{"formula": "thermal ALD of Rh on Rh(111) from [RhCl(PF3)2]2, then SiH4", "case": "doses: 10 Pa for 2 s then 100 Pa for 10 s, with 5 s purges", "xc": "a mean-field microkinetic model on optB88-vdW//rev-vdW-DF2 (worse than guessing on published processes)", "remark": "this model missed its lab check; some by-products' volatility is assumed; self-limited growth, with solid Rh2P favoured; growth that counts as self-limited may still rise with the dose", "net Rh gain per ALD cycle at a substrate temperature of 300 °C [atoms/nm²]": 30}